According to HSE06, as a correction to r2SCAN+rVV10, the (110) surface plane of tetragonal ordered Hg<sub>0.5</sub>Cd<sub>0.5</sub>Se in I-42d, No. 122 has an EA (HSE06, most stable surface) of 5.32 eV.